{"compound": "(0001)-oriented α-Al2O3 with its surface hydroxylated to 15.3 bridging OH per nm²", "system": "C atom (bonded to 3 H and C; one of 3 alike) of intact adsorbed Ta(NtBu)(NMe2)3, coverage 0.73 per nm²", "method": "HSE06 ΔSCF on r2SCAN+rVV10 geometries", "remark": "its lab check passed, but had no case like this", "core-level C 1s binding energy (from the vacuum level of the adsorbate-free surface, calibrated to one measured line) [eV]": 288.83}